DFT results

- loss of F⁻ from gaseous SbF4⁻ to give SbF3: ωB97M-V//ωB97X-D3(BJ) (remark: not checked against measurements) ΔE_diss(0 K) 2.98 eV
- the gas-phase dissociation SiBr(NMe2)3⁺ → SiBr(NMe2)2⁺ + NMe2: ωB97M-V//ωB97X-D3(BJ) (remark: not checked against measurements) ΔE_diss(0 K) 2.26 eV
- gas-phase dissociation InCl2(dmp)⁺ → InCl(dmp) + Cl⁺, dmp: 3-dimethylaminopropyl: ωB97M-V//ωB97X-D3(BJ) (remark: not checked against measurements) ΔE_diss(0 K) 8.87 eV
- gas-phase dissociation WCl5(OMe2)⁻ → WCl4(OMe2)⁻ + Cl: ωB97M-V//ωB97X-D3(BJ) (remark: not checked against measurements; far from the other functionals) ΔE_diss(0 K) 3.94 eV
- gas-phase dissociation SiH2(NEt2)2⁺ → SiH2(NEt2)⁺ + NEt2: ωB97M-V//ωB97X-D3(BJ) (remark: not checked against measurements) ΔE_diss(0 K) 2.53 eV
- gas-phase dissociation MoCl(NCMe)2⁻ (rearranged) → MoCl(NCMe)⁻ + MeCN, NCMe: acetonitrile: ωB97M-V//ωB97X-D3(BJ) (remark: not checked against measurements; spin-contaminated) ΔE_diss(0 K) 1.53 eV
- gas-phase dissociation CoCp⁻ → Co⁻ + Cp: ωB97M-V//ωB97X-D3(BJ) (remark: not checked against measurements; a structure keeps a stray imaginary mode) ΔE_diss(0 K) 2.73 eV
- CoF2⁺ + NH2 dissociation channel of isolated CoF2(NH2)⁺: ωB97M-V//ωB97X-D3(BJ) (remark: not checked against measurements; a ground state's spin is unsure) ΔE_diss(0 K) 2.65 eV